α-cristobalite SiO2(101) with 4.9 single silanols per nm², etch step (*NH)2(*O)SiF + H(g) → (*NH)(*O)SiHF + *NH• (H• breaking the Si-N back bond, from the Si side; NH in place of two of the site's O neighbours), 1.63 nm² cell / r2SCAN+rVV10 / Bader atomic charge of the reacting silicon atom in the transition-state structure: 3.20 e / Bader atomic charge of the reacting nitrogen atom in the transition-state structure: -1.23 e / Bader atomic charge of the reacting hydrogen atom in the transition-state structure: -0.67 e